Calculated properties

[PET-OMat-S (machine-learned potential)] Mn3Ni2Cu (space group P3m1): volume per atom = 10.9 Å³/atom